DFT results

tetragonal In2AgMg9 in P4/mmm, #123; DFT-HSE06; N(E) within ~0.4 eV of EF: 0.366 states/eV per atom
monoclinic SnZnSi2O7 in C2/c, #15; DFT-r2SCAN; unit-cell parameter a: 6.491 angstrom; b-axis lattice constant: 8.362 angstrom; c-axis length: 9.389 angstrom
tetragonal AlFe2Mn in I4/mmm, #139, In on the Mn site, 1 in every 8 substituted; DFT-PBEsol (remark: doubtful: the moment doesn't fit the electron count, so bands are partly filled on this k-mesh); calculated HOMO-LUMO energy gap ΔEHL: 0.000 eV
Ru2MnTa3, (110) surface slab, thickness of about 9 Å, with substitution of the outermost Mn by Fe; DFT-r2SCAN (remark: doubtful); N(E) within ~0.2 eV of EF: 0.724 states/eV per atom
monoclinic Bi3Te2Se2 in C2/m, #12, (110) slab, 8.3 Å thick layer; DFT-HSE06; valence band maximum below the vacuum level: 4.5 eV
tetragonal Fe8Si in I4/mmm, #139, (101) slab, 9.3 Å thick layer; vdW-DF-cx (remark: doubtful: it includes the strain energy of another functional's geometry); surface energy per unit area: 3.6 J/m²
monoclinic TeAsI in P21/m, #11, nanosheet, thickness of 3 layers; rMS-RPBEl; valence band maximum below the vacuum level: 5.3 eV
ZrTe5 in Cmcm; DFT (LDA) (remark: doubtful: it includes the strain energy of another functional's geometry); formation energy from the elements: -0.5 eV/atom
orthorhombic Al3CuInMg2Ge2 in Amm2, #38; DFT-PBEsol; N(E) within ~0.4 eV of EF: 0.320 states/eV per atom; energy of mixing ΔE_mix (reference states: Mg3CuAl3Ge2 and In3CuAl3Ge2, both in space group P-62m): 13.23 meV/atom
monoclinic GaBaLiP2 in C2/m, #12, (001) slab, 8.3 Å thick layer; GAM; electron affinity χ: 2.2 eV
tetragonal IrTaCa in P4/nmm, #129, (100) slab, 4.5 Å thick layer; DFT-r2SCAN; calculated bandgap energy: 0.0 eV
cubic Fe13Ge3 in Pm-3m, #221, Ir on the Fe site (site 2 of 4), 1 in every 26 substituted; DFT-PBEsol; N(E) within ~0.4 eV of EF: 0.976 states/eV per atom; spin polarisation of the electronic states near the Fermi level: -3.26 %; net magnetic moment of the simulation cell (spin only): 48.16 μ_B; maximum spin magnetic moment on a single atom: 2.500 μ_B
orthorhombic VZnMgO4 in Imma, #74; MACE-MPA-0 (machine-learned potential); Debye temperature ΘD from the average sound velocity: 541.6 K
trigonal NiPdCoSi6 in P3m1, #156, neutral Pd antisite on the Ni site, 36-atom cell, chemical potentials of the pure elements; vdW-DF2 (remark: doubtful: it includes the strain energy of another functional's geometry); formation enthalpy: 1.6 eV
hexagonal SnPtSc in P63mc, #186, (11-20) slab, 9.0 Å thick layer; DFT-HSE06; calculated bandgap energy: 0.0 eV
monoclinic Zn2Ca3Sr4 in C2/m, #12, (010) slab, 6.3 Å thick layer; HSEsol; calculated bandgap energy: 0.0 eV
tetragonal LiBrF4 in I-4, #82; DFT-HSE06; unit-cell parameter a: 6.571 angstrom; c-axis length: 4.594 angstrom
MgPtO3 in R3c; MACE-MPA-0 (machine-learned potential); formation energy from the elements: -1.5 eV/atom
triclinic In2AuAgMg2Te6 in P1, #1; AK13; me*: 0.21 m0
orthorhombic InSc3Y2N6 in Pmmm, #47, Si on the In site, 1 in every 4 substituted; DFT-PBEsol; substitution energy E_sub: -0.9 eV
tetragonal Ga4Co5Mg in P4/mmm, #123, (110) slab, 6.1 Å thick layer; DFT-PBEsol; N(E) within ~0.2 eV of EF: 1.149 states/eV per atom; spin polarisation of the electronic states near the Fermi level: -54.23 %; maximum spin magnetic moment on a single atom: 0.855 μ_B
Mg2Ir3Zn6 in C2/m, neutral Ir vacancy (next to 2 Mg and 10 Zn), 33-atom cell, from the pure elements; DFT-PBEsol; formation enthalpy: 1.2 eV
monoclinic Al5Ru6Ti in C2/m, #12, In on the Al site (site 1 of 3), 1 in every 15 substituted; DFT (LDA) (remark: doubtful: it includes the strain energy of another functional's geometry); substitution energy E_sub: 1.9 eV
triclinic Zn3Au9La in P-1, #2, neutral Au self-interstitial, supercell of 26 atoms; r2SCAN+SOC; N(E) within ~0.4 eV of EF: 0.326 states/eV per atom
rhombohedral GaAcF6 in R-3m, #166, (11-20) slab, 7.1 Å thick layer; DFT-HSE06; electron affinity χ: 2.3 eV
hexagonal HNiOCl in P63mc, #186, (11-20) slab, 5.0 Å thick layer; DFT-HSE06; maximum spin magnetic moment on a single atom: 1.732 μ_B
monoclinic CdZn26 in C2/m, #12; DFT-r2SCAN; unit-cell parameter a: 13.53 angstrom; b-axis lattice constant: 7.807 angstrom; c-axis length: 9.716 angstrom
orthorhombic Hg2CdS2Se in Cmc21, #36, (010) slab, 7.3 Å thick layer; SG4; electron affinity χ: 4.5 eV
monoclinic Zn3Cd2S5 in Cm, #8, (010) slab, 7.8 Å thick layer; HISS; valence band maximum below the vacuum level: 7.1 eV
BiMnO3 in Pnma, (100) surface, 5.6 Å film; DFT-HSE06; electron affinity χ: 4.3 eV
tetragonal SnPb4SeTe4 in I4mm, #107, (110) slab, 9.5 Å thick layer; DFT-HSE06; calculated minimum direct band gap: 1.016 eV
tetragonal Li2MgSiS4 in I-42m, #121; PET-OMat-S (machine-learned potential); G_VRH: 20.85 GPa; VRH-averaged elastic modulus E: 54.10 GPa; elastic stiffness coefficient c11: 68.47 GPa; elastic stiffness coefficient c12: 40.76 GPa; elastic stiffness coefficient c13: 32.02 GPa; elastic stiffness coefficient c33: 57.57 GPa